Calculated properties

According to GGA-PBEsol, B5N4Sb in Imm2 (remark: without LO-TO splitting) has a highest zone-center phonon of 1057 cm-1.

According to r²SCAN, BeCd4Se3Te2 in Imm2 (P = 3 GPa) has a volume of 27.2 Å³/atom.

At the GGA-PBEsol level, As2O2Se in I4/mmm shows a volume of 13.9 Å³/atom.

According to PET-OMat-S (machine-learned potential), Zn3PCl3 in Pm has a bulk modulus of 27 GPa.

According to HSE12s, Cs2NaCaF6 in Fm-3m (P = 6 GPa) has a density of states within about 0.2 eV of the Fermi level of 1.478 states/eV per atom.

According to r²SCAN, ordered Hg0.75Cd0.25Se in R3m has a formation energy of -0.38 eV/atom.

According to HSE, RbK3I4Br2Cl2 in P1 has a formation energy of -1.37 eV/atom.

According to r²SCAN, MgTiTeO6 in P312 has a bulk modulus of 130 GPa.

According to GGA-PBEsol, VAgGa2 in P4/mmm (remark: without LO-TO splitting) has a highest zone-center phonon of 280 cm-1.

According to rVV10, MoOBr2I2 in C2/m has a density of states within about 0.2 eV of the Fermi level of 0.346 states/eV per atom.

At the r²SCAN level, ordered AlAs0.8Sb0.2 in I-4 shows a formation energy of -0.55 eV/atom.

According to GGA-PBEsol, Be3ZnS2Se2 in R3m (-4.5% biaxial strain in the (0001) plane, other dimensions held) has a lowest optical phonon at the zone centre (negative if imaginary) of 53.65 cm⁻¹, a mean electronic relative permittivity of 6.237, a long-wavelength refractive index (mean over directions) of 2.497 and a birefringence (extraordinary less ordinary index) of 0.061.

According to r²SCAN, Ga4BAs3Sb2 in R3m has a density of 5.391 g/cm³, a mean distance to the nearest neighbour of 2.399 Å, a lattice constant a of 4.038 Å, a lattice constant c of 49.61 Å and a mean distance from the Ga site to its 4 nearest neighbours of 2.518 Å.

According to LDA, La2RuLi3 in R-3m (on the lattice of La2RuZn3) has a density of states within about 0.2 eV of the Fermi level of 0.708 states/eV per atom.

At the r²SCAN level, HfZrSe2Te2 in Pm (remark: doubtful: it includes the strain energy of another functional's geometry) shows a formation energy of -1.29 eV/atom.

At the r²SCAN level, Ba2SiGeO6 in P21 shows a bulk modulus of 57 GPa.

At the GGA-PBEsol level, Ti4Ta3VMn2 in Amm2 (remark: doubtful: the cell and its end members may not have kept one structure) shows an energy of mixing from Ti2V2Mn and Ti2Ta2Mn in the I4/mmm structure of 31.02 meV/atom.

At the SevenNet-0 (machine-learned potential) level, Sn2Ge9C in P3m1 (remark: doubtful: it relaxed to a cell whose proportions differ from the given one's by over 8%) shows a shear modulus (Hill average) of 7.91 GPa, a Young's modulus (Hill average) of 22.44 GPa, an elastic constant C11 of 46.46 GPa, an elastic constant C12 of 38.00 GPa, an elastic constant C13 of 45.68 GPa and an elastic constant C33 of 97.01 GPa.

According to r²SCAN, Cs3KCu3Ag in Pmm2 has a formation energy of 0.30 eV/atom.

At the r2SCAN-L level, titanium tritelluride in P21/m (P = 4 GPa) shows a density of states within about 0.2 eV of the Fermi level of 0.350 states/eV per atom.

At the r²SCAN level, IrCuAl4 in R-3m shows a density of states within about 0.2 eV of the Fermi level of 0.321 states/eV per atom, a Drude plasma energy (mean over directions) of 6.489 eV, a Drude plasma energy (in the basal plane) of 6.855 eV, a Drude plasma energy (along c) of 5.685 eV, a resistivity times mean free path, ρλ (mean over directions) of 11.23 10⁻¹⁶ Ω m² and a resistivity times mean free path, ρλ (in the basal plane) of 10.12 10⁻¹⁶ Ω m².

According to PET-OMat-S (machine-learned potential), TiNbRuAl5 in P4/mmm has a shear modulus (Hill average) of 63.23 GPa, a Young's modulus (Hill average) of 161.7 GPa, an elastic constant C11 of 183.7 GPa, an elastic constant C12 of 125.5 GPa, an elastic constant C13 of 68.68 GPa and an elastic constant C33 of 206.7 GPa.

At the HSE06+D3(BJ) level, BiIn2SbTe6 in Pm (+3% biaxial strain in the (001) plane, other dimensions held) shows a calculated smallest direct gap of 0.845 eV.

According to PET-OMAD-S (machine-learned potential), MgPt6Pd in Fm-3m (remark: without LO-TO splitting) has a highest zone-center phonon of 282 cm-1.